We ran DFT-LDA on a B_i^{0} center in trigonal Se2V [P-3m1] (under +1.5% of biaxial strain in the (0001) plane, 24-atom cell) and found that its DOS within ~0.4 eV of E_F is 0.650 states/eV per atom, its total magnetization of the cell is 0.000 μ_B and its largest local magnetic moment (spin contribution) is 0.000 μ_B. When the (11-20) surface of CoCu [P-6m2] (7.4 Å film) is calculated with GGA-PBEsol, the calculated band-gap energy is 0.00 eV. We ran vdW-DF2 on a sheet of tetradymite-type Bi2SeTe2 (1 layer) and found that its effective mass of electrons is 0.10 m0. When a (010) film of CoNiSi2 (about 12 Å thick (on the ordered crystal's own axes), with Ru for the outermost Co) is calculated with GGA-PBEsol, the DOS within ~0.2 eV of E_F is 0.376 states/eV per atom. We ran optB88-vdW on a (001) film of HfNi (about 8 Å thick, with Ti for the outermost Hf) and found that its DOS within ~0.2 eV of E_F is 1.072 states/eV per atom. We ran GGA-PBE on orthorhombic Al4CuPt [Cmme] and found that its DOS within ~0.4 eV of E_F is 0.391 states/eV per atom. We ran vdW-DF-cx on P substituting for S (8-fold site) in KCu4S3 [P4/mmm] (1 in 12) (remark: doubtful: it includes the strain energy of another functional's geometry) and found that its substitutional energy is 0.35 eV. We ran GGA-PBE on the (110) surface plane of tetragonal HfO4Zr [I41/a] (7.1 Å film) and found that its E_vac − E_CBM is 2.22 eV.